Simulation summary

1. Al2Pt2MgSr (P-3m1, No. 164): r²SCAN elastic constant (C11) 167 GPa, elastic constant (C12) 70.3 GPa, elastic constant (C13) 43.8 GPa, elastic constant (C33) 98.6 GPa, elastic constant (C44) 25.4 GPa, elastic constant (C14) 1.9 GPa